- Mg2SbN3 (C2/c): DFT-r2SCAN calculated density 5.53 g/cm³, cohesion energy 3.89 eV per atom
- BaNiO2 (Cmcm): DFT-r2SCAN calculated density 6.04 g/cm³, cohesion energy 5.16 eV per atom
- FePSe (P21/c): DFT-r2SCAN calculated density 6.31 g/cm³, cohesion energy 3.91 eV per atom; vs lab value: density = 6.2 g/cm³ (arsenopyrite type, 298 K, X-ray density)
- Cd3IBr5 (Pmn21): DFT-r2SCAN calculated density 5.01 g/cm³, E$_{compound}$ − E$_{competing}$ phases 24 meV per atom, cohesion energy 2.22 eV per atom
- TiNbCN (No. 160): DFT-r2SCAN calculated density 6.64 g/cm³, cohesion energy 7.10 eV per atom, DOS(E$_F$) 0.335 per eV per atom
- AgBiCdSe3 (Imm2): r2SCAN+rVV10 calculated density 7.71 g/cm³, E$_{compound}$ − E$_{competing}$ phases 38 meV per atom, cohesion energy 2.95 eV per atom
- InPb (No. 123): DFT-r2SCAN calculated density 9.25 g/cm³, cohesion energy 2.59 eV per atom, DOS(E$_F$) 0.48 per eV per atom
- LaRhSi (No. 129): DFT-r2SCAN calculated density 6.77 g/cm³, E$_{compound}$ − E$_{competing}$ phases 51 meV per atom, cohesion energy 5.68 eV per atom, DOS(E$_F$) 0.16 per eV per atom
- antifluorite K$_2$O (No. 225): DFT-r2SCAN calculated density 2.43 g/cm³, E$_{compound}$ − E$_{competing}$ phases -194 meV per atom, cohesion energy 2.68 eV per atom; vs lab value: density = 2.3 g/cm³ (cubic), cohesive energy = 791 kJ/mol (atomization energy of the solid, per formula unit)
- CrSi2-type WAl$_2$ (No. 180): DFT-r2SCAN calculated density 8.66 g/cm³, E$_{compound}$ − E$_{competing}$ phases 162 meV per atom, cohesion energy 5.07 eV per atom, DOS(E$_F$) 0.73 per eV per atom
- Zr$_6$PbBi (No. 200): DFT-r2SCAN calculated density 8.69 g/cm³, cohesion energy 5.16 eV per atom, DOS(E$_F$) 1.213 per eV per atom
- ordered CuTe$_{0.6}$Se$_{0.4}$ (No. 59): r2SCAN+rVV10 calculated density 6.73 g/cm³, E$_{compound}$ − E$_{competing}$ phases 33 meV per atom, cohesion energy 3.44 eV per atom, DOS(E$_F$) 0.27 per eV per atom
- LiBaP (P63/mmc): r2SCAN+rVV10 calculated density 3.82 g/cm³, E$_{compound}$ − E$_{competing}$ phases -41 meV per atom, cohesion energy 3.58 eV per atom
- Cu$_2$SiTe$_3$ (No. 9): DFT-r2SCAN calculated density 5.73 g/cm³, E$_{compound}$ − E$_{competing}$ phases 19 meV per atom, cohesion energy 3.32 eV per atom; vs lab value: Cu2SiTe3 (cubic): density = 5.47 g/cm³ (possibly tetragonal)
- Mo$_3$NiB$_3$ (No. 63): DFT-r2SCAN calculated density 8.78 g/cm³, E$_{compound}$ − E$_{competing}$ phases -3 meV per atom, cohesion energy 6.24 eV per atom, DOS(E$_F$) 0.35 per eV per atom
- CsAu (No. 63): r2SCAN+rVV10 calculated density 7.17 g/cm³, cohesion energy 2.62 eV per atom; vs lab value: CsAu (CsCl type, Pm-3m): density = 7.065 g/cm³
- HfCu$_2$Si$_2$ (No. 139): DFT-r2SCAN calculated density 8.57 g/cm³, cohesion energy 5.09 eV per atom, DOS(E$_F$) 0.209 per eV per atom
- Zr2PSe2 (R-3m): r2SCAN+rVV10 calculated density 5.50 g/cm³, E$_{compound}$ − E$_{competing}$ phases 5 meV per atom, cohesion energy 5.75 eV per atom, DOS(E$_F$) 0.30 per eV per atom
- anti-ReO3-type Na$_3$N: B3LYP calculated density 1.32 g/cm³
- Y4GaAlSi6 (P-6m2): DFT-r2SCAN calculated density 4.39 g/cm³, E$_{compound}$ − E$_{competing}$ phases 61 meV per atom, cohesion energy 4.85 eV per atom, DOS(E$_F$) 0.53 per eV per atom
- KCuS (No. 129): DFT-r2SCAN calculated density 3.67 g/cm³, cohesion energy 3.31 eV per atom
- Y$_3$Pd$_2$ (No. 148): DFT-r2SCAN calculated density 6.49 g/cm³, E$_{compound}$ − E$_{competing}$ phases 13 meV per atom, cohesion energy 4.84 eV per atom, DOS(E$_F$) 1.04 per eV per atom
- RaSrHg (No. 107): DFT-r2SCAN calculated density 6.46 g/cm³, E$_{compound}$ − E$_{competing}$ phases 19 meV per atom, cohesion energy 1.61 eV per atom, DOS(E$_F$) 0.86 per eV per atom
- Ta2AuBe2 (Cmmm): DFT-r2SCAN calculated density 14.02 g/cm³, E$_{compound}$ − E$_{competing}$ phases 52 meV per atom, cohesion energy 5.57 eV per atom, DOS(E$_F$) 0.33 per eV per atom
- HoHf$_3$TaC$_5$ (No. 160): DFT-r2SCAN calculated density 12.29 g/cm³, E$_{compound}$ − E$_{competing}$ phases 35 meV per atom, DOS(E$_F$) 0.15 per eV per atom
- K$_3$H$_2$(OH) (No. 8): rev-vdW-DF2 calculated density 1.72 g/cm³
- LuRh3H4 (Pm-3m): DFT-PBE calculated density 11.14 g/cm³, E$_{compound}$ − E$_{competing}$ phases -18 meV per atom, cohesion energy 4.11 eV per atom, DOS(E$_F$) 0.37 per eV per atom
- Li$_2$MgB$_2$ (No. 187): DFT-r2SCAN calculated density 1.46 g/cm³, E$_{compound}$ − E$_{competing}$ phases 50 meV per atom, cohesion energy 3.58 eV per atom, DOS(E$_F$) 0.21 per eV per atom
- Li2BeSi (P63/mmc): DFT-PBE calculated density 1.53 g/cm³, E$_{compound}$ − E$_{competing}$ phases -7 meV per atom, cohesion energy 3.08 eV per atom, DOS(E$_F$) 0.10 per eV per atom
- Y$_2$CI$_2$ (No. 166): r2SCAN+rVV10 calculated density 5.47 g/cm³, E$_{compound}$ − E$_{competing}$ phases -7 meV per atom, cohesion energy 5.07 eV per atom
- CaPb$_2$F$_6$ (No. 189): DFT-r2SCAN calculated density 7.38 g/cm³, cohesion energy 4.54 eV per atom
- rock-salt YN (No. 225): r2SCAN+rVV10 calculated density 5.87 g/cm³, E$_{compound}$ − E$_{competing}$ phases -345 meV per atom, cohesion energy 6.61 eV per atom; vs lab value: density = 5.887 g/cm³ (X-ray), cohesive energy = 1197 kJ/mol (heats of formation)